Calculated properties

Crystal & System & Method & Remark & Result \\
\hline
reaction Al(N(CH3)2)(iPr-amd)* → Al(iPr-amd)* + N(CH3)2* on Al/Cu-terminated θ-CuAl2(101) & iPr-amd: N,N'-diisopropylacetamidinate & optB88-vdW//rev-vdW-DF2 & this method puts whole depositions too far uphill & ΔE of reaction with adsorbates at infinite separation 0.53 eV \\
elementary step AlH$_2$(CH$_3$)* → AlH(CH$_3$)* + H* on the Al/Cu-terminated η2-CuAl(001) surface, with cell axes ordered b < c < a & - & r²SCAN+rVV10//rev-vdW-DF2 & this method puts whole depositions too far uphill & ΔE of reaction with adsorbates at infinite separation 0.34 eV \\
H$_2$* dissociation to 2 H* on Rh(211) pre-covered with 7.5 O atoms/nm² & periodic surface cell of 1.07 square nanometres & optB88-vdW//rev-vdW-DF2 & not checked against measurements & ΔE of reaction with adsorbates at infinite separation -0.27 eV \\
decomposition of SiBr$_2$CH$_3$* to CH$_3$* + SiBr$_2$* on the Si-terminated (10$\bar{1}$1) facet of hexagonal-phase MoSi$_2$ & - & rev-vdW-DF2 & not checked against measurements & ΔE of reaction with adsorbates at infinite separation -0.46 eV \\
amorphous-phase WO$_3$ & reaction W-O + H2 → W-H + H-O of one molecule with one W-O bond, typical W–O site, d = 1.69 Å, attacked W coordinated by 5 O, leaving O coordinated by 1 W & r²SCAN on r²SCAN+rVV10 geometries & the same calculation in r2SCAN+rVV10 missed its lab check on reaction energies; a learned potential made the glass; its cells are open ones, with large voids; the search is unsure in glasses with a metal; reducing the cations instead may be far more favourable; the attacked bond doesn't fully break & energy change on reaction, starting from the free gas and the gas-free glass (negative when favoured) 1.00 eV \\
the reaction CH3CH(CH3)NH* → CH3CH(CH3)N* + H* on Al-terminated NiAl(100) & - & rev-vdW-DF2 & not checked against measurements & ΔE of reaction with adsorbates at infinite separation 0.28 eV \\
dissociation of adsorbed NH$_3$ into adsorbed NH$_2$ and H on CO-precovered Ir(111) (7.8 CO per nm²) & periodic surface cell of 1.03 square nanometres & optB88-vdW//rev-vdW-DF2 & not checked against measurements; the layer rearranges into a higher form than its reference, and a lower one may exist & ΔE of reaction with adsorbates at infinite separation 0.43 eV \\
conversion of the ring species cyclo[CH$_2$CH$_2$CH$_2$CH$_2$CH$_2$CH$_2$]* to cyclo[CH$_2$CH$_2$CH$_2$CH$_2$CH$_2$CH]* with release of H* onto Pt(111) & - & r²SCAN+rVV10//rev-vdW-DF2 & not checked against measurements & ΔE of reaction with adsorbates at infinite separation -0.28 eV \\
SiO$_2$(101) surface in the α-cristobalite phase with a silanol number of 4.9 OH/nm² (single silanols) & etch step (*O)3SiF + HCl(g) + NH3(g) → (*O)2SiClF + *OH + NH3(g) (HCl breaking the Si-O back bond, with NH3 as the proton's relay), lateral cell size: 1.63 nm² & rev-vdW-DF2//r²SCAN+rVV10 & not checked against measurements; the product is barely a minimum & adsorbed product complex energy with respect to the isolated reactants 0.17 eV \\
otherwise H-covered Si(001)-2×1, with its top layer of Ge & reaction Ga(C2H5)2* → GaH(C2H5)* + C2H4(g) (β-hydride elimination; the group's β H atom goes to the Ga atom that bore the alkyl) at the two atoms of one dimer (Ge-Ga(C2H5)2 and Ge-H), computational cell spanning 2.36 nm^2 & HSE06-D3(BJ)//r²SCAN+rVV10 & not checked against measurements & energy of the separated products relative to the initial state 1.55 eV; ΔE$_r$ to the adsorbed state, before desorption 0.97 eV; gaseous product desorption energy 0.58 eV \\
Al–CH$_3$CH(CH$_2$)CH$_3$ bond cleavage in Al(CH$_3$CH(CH$_2$)CH$_3$)I* to AlI* + CH$_3$CH(CH$_2$)CH$_3$* on the Al-terminated (110) surface of D023-ZrAl$_3$ & - & r²SCAN+rVV10//rev-vdW-DF2 & this method puts whole depositions too far uphill & ΔE of reaction with adsorbates at infinite separation 0.41 eV \\
clean monoclinic ZrO$_2$($\bar{1}$11) surface & ligand transfer O* + PCl3 → O-PCl2* + Cl*, which hands Cl to a top Zr atom (originally bonded to 6 O), in-plane supercell area: 1.33 nm2 & HSE06-D3(BJ)//r²SCAN+rVV10 & not checked against measurements; the ligand ends on another atom & lowest reaction energy found among the sites, separated reactants to product -3.17 eV \\
*Mo(NH$_3$)(CO)$_6$ → *Mo(NH$_3$)(CO)$_5$ + *CO on β-Mo$_2$N(001) (Mo/N-terminated) & - & RPBE//rev-vdW-DF2 & this method puts whole depositions too far uphill & ΔE of reaction with adsorbates at infinite separation -2.42 eV \\
C–O bond scission in CO* to give C* and O* on Ru(0001) at a precoverage of 11.8 F/nm² & periodic surface cell of 1.02 square nanometres & optB88-vdW//rev-vdW-DF2 & not checked against measurements & ΔE of reaction with adsorbates at infinite separation 1.89 eV \\
the reaction COH* → OH* + C* on Al-terminated Ni2Al3(10-11) & - & r²SCAN+rVV10//rev-vdW-DF2 & not checked against measurements & ΔE of reaction with adsorbates at infinite separation -2.54 eV \\
the reaction NH3* → NH2* + H* on Mo(321) precovered with 3.0 (CH3)3CN per nm² & 1.67 nm² cell & r²SCAN+rVV10//rev-vdW-DF2 & not checked against measurements; the layer rearranges into a lower form than its reference; the layer has a lower arrangement that the search missed; the search may have missed a lower arrangement of the layer & ΔE of reaction with adsorbates at infinite separation -1.57 eV \\
elementary step Al(C2H5)3Cl* + RuCl3* → Al(C2H5)2Cl* + Ru(C2H5)Cl3* on Al/Ru-terminated RuAl(110) & - & optB88-vdW//rev-vdW-DF2 & this method puts whole depositions too far uphill; a bond is so stretched that an adsorbate may be little more than its pieces & ΔE of reaction with adsorbates at infinite separation -1.67 eV \\
reaction H2O* + O* → 2 OH* on Si-terminated Mo3Si(110) precovered with 11.8 O per nm² & periodic surface cell of 1.35 square nanometres & rev-vdW-DF2 & not checked against measurements; the surface itself rearranges; an adsorbed state may be short-lived; the layer has a lower arrangement that the search missed & ΔE of reaction with adsorbates at infinite separation -0.97 eV \\
non-crystalline SiOCN with 11 atom % H (represented by Si$_{40}$O$_{40}$N$_{18}$C$_{10}$H$_{14}$) & reaction Si-O + CH3OH → Si-OCH3 + H-O of one molecule with one Si-O bond, one bond chosen as representative, 1.6 Å long, coordination 3 O + 1 C at the attacked Si and 2 Si at the leaving O, angle at that O 120° & r²SCAN+rVV10 & this method missed its lab check on reaction energies; the glass is a bond-switching model; other bonds change too; the attacked bond doesn't fully break & energy change on reaction, starting from the free gas and the gas-free glass (negative when favoured) 1.68 eV \\
bare GaP(110) & etch step (*P)2(*PBr)GaBr → the surface without it + GaBr(g) (GaBr leaving; once the site has reacted with 1 Br2), 1.25 nm² cell & RPBE//r²SCAN+rVV10 & not checked against measurements & energy of reaction with the products at infinite separation 1.74 eV; E$_{des}$ of the gaseous product 0.58 eV \\
surface reaction CO$_2$_ads → CO_ads + O_ads on Ti$_5$Si$_3$(0001), Si/Ti termination & - & RPBE//rev-vdW-DF2 & not checked against measurements; the program warned about an electronic state; an adsorbed atom has sunk below the surface & ΔE of reaction with adsorbates at infinite separation -2.23 eV \\
reaction AlH(CH$_3$)$_2$* → AlH(CH$_3$)* + CH$_3$* on Al-terminated Al$_3$Ta(110) precovered with 3.6 N(CH$_3$)$_2$ per nm² & periodic surface cell of 1.4 square nanometres & rev-vdW-DF2 & this method puts whole depositions too far uphill; an adsorbed state may be short-lived & ΔE of reaction with adsorbates at infinite separation -0.58 eV \\
methylated silica glass (SiCOH) with equal numbers of methyl groups and Si atoms (simulation cell Si$_{22}$C$_{22}$O$_{33}$H$_{66}$) & reaction Si-CH3 + CH3OH → Si-OCH3 + CH4 of one molecule with one Si-CH3 bond, scission of a representative 1.84 Å bond, with 3 O and 1 C around the attacked silicon and 3 H and 1 Si around the leaving carbon, whose other bonds lie 110°, 111° and 113° from it & r²SCAN+rVV10 & this method missed its lab check on reaction energies; the glass is a bond-switching model & energy of reaction (referenced to the free gas and pristine glass, with the byproduct desorbed to the gas phase, negative when favorable) -1.27 eV \\
silicon (amorphous, hydrogenated, 10 at.% H, cell formula H$_{12}$Si$_{108}$) & reaction Si-H + HBr → Si-Br + H2 of one molecule with one Si-H bond, lowest of all such bonds tested & r²SCAN on r²SCAN+rVV10 geometries & the same calculation in r2SCAN+rVV10 missed its lab check on reaction energies; a learned potential made the glass; some cells of the glass have a lower form & energy of reaction (referenced to the free gas and pristine glass, with the byproduct desorbed to the gas phase, negative when favorable) -0.75 eV \\